Simulation summary

V5Si3 deposited on Si(110), with segregated Mg by r²SCAN => γ_int 1.37 J/m2
NbAu2 deposited on ZnO(000-1) by r²SCAN => γ_int -0.07 J/m2